compound & symmetry & case & theory & result \\
\hline
Sn$_2$ZnMgAs$_4$ & Ama2, no. 40 & - & MS-PBEl & calculated band gap 0.00 eV \\
Nb2MoSe4Te2 & P3m1 & -1.5% uniaxial strain along [1-100] & rev-vdW-DF2 & density of states within about 0.2 eV of the Fermi level 0.799 states/eV per atom; energy relative to the unstrained cell 1.968 meV/atom; uniaxial stress, positive in tension -1.654 GPa \\